We ran OFR2 on CuAl2-type In2Cu (I4/mcm) (remark: doubtful: it includes the strain energy of another functional's geometry) and found that its ΔHf is 0.0 eV atom⁻¹.
We ran DFT-LDA on orthorhombic BaMn3O4 (No. 65) (remark: doubtful: it includes the strain energy of another functional's geometry) and found that its ΔHf is -1.8 eV atom⁻¹.
When cubic CrIr2Sn (No. 225) is calculated with RPA@PBEsol (remark: doubtful: it includes the strain energy of another functional's geometry), the ΔHf is -0.1 eV atom⁻¹.
We ran DFT (PBEsol) on tetragonal YZn2Ga2 (No. 129) and found that its ΔHf is -0.5 eV atom⁻¹.